Simulation summary

With TASK, we obtain for interstitial O near the interface of SiO2 on the polar faces of 4H-SiC (0.6 Å into the amorphous SiO2 from interface 2, the C face, (000-1), of 4H-SiC against SiO2, bonded to 2 Si at charge 0, bonded to 2 Si at charge -2) (remark: one site in one model; a metastable level in HSE06; includes a wider rearrangement of the stack; its rebonding leaves an atom further out short of a bond; the defect moves or rebonds away from this site; the same calculation in HSE06 missed its lab check) an Et − Ev (0/-1), 4H-SiC of 2.45 eV.
With HISS, we obtain for V_O with extra H near the Al2O3-on-4H-SiC(0001) interface (0.8 Å into the amorphous Al2O3 from interface 1, the Si face, (0001), of 4H-SiC against Al2O3) (remark: one site in one model; one charge is only metastable; the passivant doesn't stay bonded at the defect; the same calculation in HSE06 missed its lab check) an Et − Ev (+2/+1), 4H-SiC of -0.02 eV.